Calculations on alpha-Si$_3$N$_4$ with PBEsol yield an elastic constant C33 of 440.9 GPa and an elastic constant C44 of 122.7 GPa.
With LDA, we obtain for ordered Mg$_{0.5}$Cd$_{0.5}$Te (space group I$\bar{4}$2d) an elastic constant C33 of 54.39 GPa and an elastic constant C44 of 18.12 GPa.